Computed values

AgZnGaS₃ in Cm, #8 | PBE0 | calculated widest gap in the density of states around EF 2.586 eV | calculated HOMO-LUMO energy gap ΔEHL 2.586 eV